According to r²SCAN, cubic ZnS (F-43m) doped with Cl on 1.56% of the S sites (4.0×10²⁰ cm⁻³) (periodic neutral impurities, r2SCAN lattice of the undoped host, spin-orbit coupling neglected) (remark: not checked against measurements) has a height of the Fermi level above the conduction band bottom of 0.716 eV. According to LAK on r2SCAN geometries, cubic ZnS (F-43m) doped with I on 1.56% of the S sites (4.0×10²⁰ cm⁻³) (periodic neutral impurities, r2SCAN lattice of the undoped host, spin-orbit coupling neglected) (remark: not checked against measurements) has a height of the Fermi level above the conduction band bottom of 0.669 eV. At the HSE06 on r2SCAN geometries level, rutile GeO2 (P42/mnm) with Sb on 6.25% of the Ge sites (2.2×10²¹ cm⁻³) (periodic array of neutral dopants, at the undoped r2SCAN lattice, no spin-orbit coupling) (remark: not checked against measurements) shows an E$_F$ − E$_{CBM}$ of the pure host at equal electron concentration with a homogeneous compensating background charge of 1.657 eV. According to LAK on r2SCAN geometries, wurtzite CdSe (P63mc) with Cl on 2.78% of the Se sites (4.9×10²⁰ cm⁻³) (periodic array of neutral dopants, at the undoped r2SCAN+rVV10 lattice, no spin-orbit coupling) (remark: not checked against measurements) has an E$_F$ − E$_{CBM}$ of the pure host at equal electron concentration with a homogeneous compensating background charge of 1.017 eV. According to LAK on r2SCAN geometries, AlSb (F-43m) at 6.25% Se occupancy of the Sb site (1.1×10²¹ Se atoms per cm³) (periodic dopant array, charge state q = 0, cell fixed to the undoped r2SCAN+rVV10 lattice, no SOC) (remark: not checked against measurements; the sampled k-points may miss some valleys) has a height of the Fermi level above the conduction band bottom of 0.214 eV. According to LAK on r2SCAN geometries, wurtzite CdSe (P63mc) with Al on 2.78% of the Cd sites (4.9×10²⁰ cm⁻³) (periodic array of neutral dopants, at the undoped r2SCAN+rVV10 lattice, no spin-orbit coupling) (remark: not checked against measurements) has an ε$_F$ − ε$_c$ for rigid undoped-host bands at matched electron concentration of 1.016 eV and a density of states at the Fermi energy for a rigid-band model of the pristine host with equal electron density of 1.1e+21 per eV per cm³.